zinc-blende cadmium telluride, Mo(Cd) defect by hybrid DFT (HSE06) → full width at half maximum of the emission band at 300 K for hole capture at charge 0 0.28 eV
zinc-blende aluminum arsenide, Te(As)-V(As) associate, charge 0, atom: Al with 2 As at 2.48 to 2.49 Å, 1 Al at 2.72 Å and 1 Te at 3.10 Å, 2.0 Å from the defect by PBEsol ΔSCF on r2SCAN geometries (remark: such values missed their lab check, which had only other elements; one k-point can split like atoms by about 0.3 eV) → Al 2p core-level binding energy shift from the defect-free crystal 0.10 eV
diamond-cubic Ge in Fd-3m, Cd on Ge's site, at the measured lattice, charge -1, spin 1/2, about Cs symmetry, nucleus: Ge with 3 Ge at 2.42 to 2.43 Å and 1 Cd at 2.58 Å, with the most spin by DD-PBE0 on HSE06 geometries (remark: probably depends on the cell's size; sensitive to the k-mesh) → site spin magnetisation (Voronoi-cell integration) 0.151 electrons
(10-14) MnCl2, reaction Mn(OiPr)* + Cl* + iPrOH(g) → Mn(OiPr)2* + HCl(g) at a top Mn atom (originally bonded to 5 Cl), lateral cell area of 1.58 nm² by ωB97M-V//r2SCAN+rVV10 (remark: not checked against measurements) → reaction energy of the ligand's uptake 0.50 eV
O interstitial near the amorphous Al2O3/amorphous InGaZnO4 interface, 0.9 Å deep in the amorphous Al2O3 measured from interface #2, number of bonds: 2 to O for charge +2 e, 3 to Al for charge -2 e by hybrid DFT (HSE06) (remark: one site in one model; shallow levels aren't counted; its depth differs with its charge) → lowest-formation-energy charge state with the Fermi level at the valence band edge of amorphous InGaZnO4 2 e, equilibrium defect charge in the n-type limit, EF = EC of amorphous InGaZnO4 -2 e
amorphous 1:4:1 indium-gallium-zinc oxide, Zn atom (bonded to 4 O; 3.86 Å from the defect) at interstitial H (charge -1; as H on metal; nearest metals In at 1.9 Å, Ga at 1.9 Å, Zn at 2.6 Å, Ga at 2.8 Å and Zn at 3.1 Å) by DFT (r2SCAN) (remark: not checked against measurements; a learned potential made the glass; usually not the lowest form at this charge; includes a lasting rearrangement of the glass; without the cell's charged background, about 0.2 eV higher per unit of positive charge; with the core hole its sign may differ) → Zn 1s XPS binding energy shift (initial-state approximation) referenced to the mean of all Zn sites in the defect-free film -0.12 eV, initial-state ΔBE(Zn 1s) vs. the same atom without the defect -0.04 eV
dissociation of adsorbed SiH2Cl2 into adsorbed SiH2Cl and adsorbed Cl on the Si-terminated (011) surface of IrSi (b < a < c setting) precovered with 5.1 F per nm², simulation cell of 1.57 nm² in the surface plane by harmonic transition-state theory on rev-vdW-DF2 (remark: this method missed its lab check on clean surfaces' barriers; only an estimate, as no saddle converged) → log10 of the site-normalized backward rate constant in s⁻¹ at unit coverages, 300 °C 4.2
clean RuO2(110) slab, etch step CF4(g) → CF3 (on 1 Ru) + F (on 1 Ru), where the CF3 is held only through its F, with no bond from its C to the surface (CF4 breaking its C-F bond), lateral cell area of 1.18 nm² by r2SCAN+rVV10 (remark: r2SCAN+rVV10's magnetism here may be an artefact) → zero-point energy correction to the activation barrier, relative to the adsorbed state -0.07 eV, change in zero-point energy from the separated reactants to the transition state -0.04 eV, zero-point correction to the adsorption energy before reaction 0.03 eV